Compound & Symmetry & System & Theory & Remark & Result & observed \\
\hline
germanium(II) selenide & - & 2D sheet & LDA & - & softest optical mode frequency at q = 0 (negative if unstable) 71.30 cm-1 & - \\
NiCo$_{2}$Ir & Pmm2 & - & PET-OMat-S (machine-learned potential) & - & softest optical mode frequency at q = 0 (negative if unstable) 119.4 cm-1 & - \\
Pb$_{2}$SbTaO$_{6}$ & Fm$\bar{3}$m & - & SevenNet-l3i5 (machine-learned potential) & - & softest optical mode frequency at q = 0 (negative if unstable) -180.9 cm-1 & - \\
ordered PbS$_{0.5}$Se$_{0.5}$ & R$\bar{3}$m & (0001)-plane biaxial strain: +0.5% & PBEsol & - & softest optical mode frequency at q = 0 (negative if unstable) 54.60 cm-1 & - \\
NbTa$_{2}$TiN$_{4}$ & R3m & - & PET-MAD-S 1.6 (machine-learned potential) & - & softest optical mode frequency at q = 0 (negative if unstable) 98.11 cm-1 & - \\
V6CN2 & P312 & - & SevenNet-0 (machine-learned potential) & - & softest optical mode frequency at q = 0 (negative if unstable) 108.4 cm-1 & - \\
hcp scandium & - & - & SevenNet-0 (machine-learned potential) & - & softest optical mode frequency at q = 0 (negative if unstable) 84.19 cm-1 & - \\
CaPb$_{2}$I$_{6}$ & P3m1 & - & SevenNet-l3i5+D3(BJ) (machine-learned potential) & - & softest optical mode frequency at q = 0 (negative if unstable) 10.97 cm-1 & - \\
HgLiC$_{12}$ & P6/mmm & - & PBEsol & - & softest optical mode frequency at q = 0 (negative if unstable) 16.34 cm-1 & - \\
BaO$_{6}$BrCl & Cc & - & MACE-MPA-0+D3(BJ) (machine-learned potential) & - & softest optical mode frequency at q = 0 (negative if unstable) 55.87 cm-1 & - \\
WTaAs$_{2}$ & Pmm2 & (100)-plane biaxial strain: -1.2% & PET-OMat-S (machine-learned potential) & - & softest optical mode frequency at q = 0 (negative if unstable) 75.99 cm-1 & - \\
AlGa3N4 & P3m1 & -2.25% uniaxial strain along [11-20], other dimensions held & r²SCAN & - & softest optical mode frequency at q = 0 (negative if unstable) 108.7 cm-1 & - \\
Pb2TiZrO6 & P4/mmm & - & MACE-MPA-0 (machine-learned potential) & - & softest optical mode frequency at q = 0 (negative if unstable) -214.5 cm-1 & - \\
VZrTe$_{8}$ & P422 & - & PET-OMat-S (machine-learned potential) & - & softest optical mode frequency at q = 0 (negative if unstable) 60.77 cm-1 & - \\
Hg$_{3}$MgS$_{2}$Te$_{2}$ & P3m1 & - & PET-OMAD-S (machine-learned potential) & - & softest optical mode frequency at q = 0 (negative if unstable) 15.95 cm-1 & - \\
hexagonal close-packed rhenium & - & - & r²SCAN & - & softest optical mode frequency at q = 0 (negative if unstable) 21.25 cm-1 & - \\
Ir$_{4}$CuCoO$_{8}$ & F$\bar{4}$3m & - & MACE-MPA-0 (machine-learned potential) & - & softest optical mode frequency at q = 0 (negative if unstable) 64.19 cm-1 & - \\
aluminium nitride & - & -4.5% (11$\bar{2}$0) biaxial strain, out-of-plane dimension fixed & PBE & - & softest optical mode frequency at q = 0 (negative if unstable) 234.7 cm-1; average high-frequency dielectric constant 4.395; mean long-wavelength refractive index 2.096 & unstrained AlN (P63mc): electronic permittivity 4.6, refractive index 2.15 (infrared) \\
Ta$_{3}$HfC$_{4}$ & Pm$\bar{3}$m & - & r²SCAN & - & softest optical mode frequency at q = 0 (negative if unstable) 149.6 cm-1 & - \\
InAg & C2/m & +3% (001) biaxial strain, out-of-plane dimension fixed & LDA & - & softest optical mode frequency at q = 0 (negative if unstable) 63.29 cm-1 & - \\
ordered Zn$_{0.5}$Hg$_{0.5}$S & P3m1 & - & Stillinger-Weber (force field) & - & softest optical mode frequency at q = 0 (negative if unstable) 74.52 cm-1 & - \\
GaInAsSb & Pmm2 & (001)-plane biaxial strain: +1.5% & PBEsol+D3(BJ) & - & softest optical mode frequency at q = 0 (negative if unstable) 42.76 cm-1 & - \\
Sn4Ge3Si5 & Cm & - & GFN1-xTB (tight binding) & - & softest optical mode frequency at q = 0 (negative if unstable) -36.14 cm-1 & - \\
delta′-NbN & P63/mmc & -2% biaxial strain in the (10-10) plane & PET-OMAD-S (machine-learned potential) & - & softest optical mode frequency at q = 0 (negative if unstable) 185.0 cm-1 & - \\
wurtzite cadmium monoxide & P6$_{3}$mc & - & PBE+D3(BJ) & - & softest optical mode frequency at q = 0 (negative if unstable) 53.01 cm-1 & - \\
RuNiCuAl3 & Cmcm & - & SevenNet-0 (machine-learned potential) & doubtful: it relaxed to a cell whose proportions differ from the given one's by over 8% & softest optical mode frequency at q = 0 (negative if unstable) -51.16 cm-1 & - \\
Ir$_{3}$Pa & Pm$\bar{3}$m & (001)-plane biaxial strain: +2.4% & PBEsol & - & softest optical mode frequency at q = 0 (negative if unstable) 116.6 cm-1 & - \\
ordered Si$_{0.5}$Sn$_{0.5}$ & P6$_{3}$mc & - & GFN1-xTB (tight binding) & - & softest optical mode frequency at q = 0 (negative if unstable) 25.16 cm-1 & - \\
3C-carborundum & - & -1.5% [001] uniaxial strain & vdW-DF-cx & - & softest optical mode frequency at q = 0 (negative if unstable) 803.7 cm-1 & - \\
AlPdLi$_{2}$ & F$\bar{4}$3m & - & MACE-MPA-0 (machine-learned potential) & - & softest optical mode frequency at q = 0 (negative if unstable) 194.0 cm-1 & - \\
dirubidium selenide & Fm$\bar{3}$m & in the unit cell of Rb$_{2}$S & SevenNet-0 (machine-learned potential) & - & softest optical mode frequency at q = 0 (negative if unstable) 72.36 cm-1 & - \\
zirconium(IV) silicate & F$\bar{4}$3m & - & PBE & - & softest optical mode frequency at q = 0 (negative if unstable) 47.12 cm-1; average high-frequency dielectric constant 2.311; mean long-wavelength refractive index 1.520; birefringence Δn (n$_{e}$ − n$_{o}$) 0.000 & ZrSiO4 (phase not stated): electronic permittivity 3.8 (refractive index squared); ZrSiO4 (zircon): refractive index 1.923 (at 589 nm, birefringent); ZrSiO4 (zircon, I41/amd): size of the birefringence 0.055 (at 589 nm) \\